Simulation summary

With PBEsol on r2SCAN geometries, we obtain for an extra K atom in phosphosilicate glass with one P to eight Si (charge +1, Fermi level at mid-gap, mean over cells' lowest sites) (remark: not checked against measurements; the glass is a bond-switching model) a solution energy relative to bulk K of -2.27 eV and a solution energy relative to a free K atom of -3.20 eV.
Calculations on one H2O molecule in amorphous Ga2O3 (at one cell's lowest site, centred 2.3 Å from the nearest atom of the undisturbed glass, closest contact H to O 1.68 Å) with r2SCAN on r2SCAN+rVV10 geometries (remark: not checked against measurements; a learned potential made the glass; for the intact gas, which may also react with the glass) yield a solution energy (relative to the free gas, negative if bound) of -0.59 eV.
With r2SCAN, we obtain for strontium interstitial in hydrogenated SiCN glass, 39 at.% hydrogen (charge state q = 0, lowest-energy site per supercell, averaged over supercells) (remark: not checked against measurements; the glass is a bond-switching model) a solution energy relative to bulk Sr of -1.04 eV and a solution energy relative to a free Sr atom of -2.87 eV.
With DD-PBE0 on r2SCAN geometries, we obtain for ruthenium interstitial in hydrogenated SiCN glass, 21 at.% hydrogen (charge state +3, E_F at midgap, averaged over the lowest-energy site of each cell) (remark: not checked against measurements; the glass is a bond-switching model; the guest binds to a flaw of the glass in some cells; the glass settled further in some cells) a solution energy relative to a free Ru atom of -0.60 eV.